Computed values

B3 BeS by r2SCAN => average volume per atom 14.4 Å³/atom